We ran r²SCAN + Landauer transport on Si at the symmetric Σ9 (114)[1$\bar{1}$0] tilt GB in Cu (fcc) (replacing Cu, 3.69 solute atoms per nm²) (remark: this method missed its lab check on pure metals' clean boundaries; a lower structure may exist; may not be converged) and found that its added area-specific resistance vs. the undoped boundary is 0.17 fΩ m², its Sharvin-corrected specific resistance is 0.288 fΩ m², its mean probability of electron backscattering at the interface is 24.6 % and its Landauer conductance divided by cross-sectional area is 0.8542 ×10¹⁵ S/m².